Calculated properties

TiN(111) capped with a complete NH layer in place of the next N layer, (dimethylamino)trimethylsilane adsorbed, lateral cell area: 0.93 nm² by optB88-vdW//r2SCAN+rVV10 (remark: not checked against measurements) -> molecular adsorption energy (negative if bound) -0.78 eV
amorphous SiO2 with 4.1 OH per nm², bis(ethylcyclopentadienyl)ruthenium adsorbed on a full inhibitor layer of trimethoxy(phenyl)silane (bound by SiPh(OMe)3 + H* → SiC8H11O2* + CH4O; 2.1 per nm²), 1.45 nm² cell by rev-vdW-DF2//r2SCAN+rVV10 (remark: not checked against measurements; one patch of a glass that a learned potential made; the slab has a lower form) -> molecular adsorption energy (negative if bound) -0.62 eV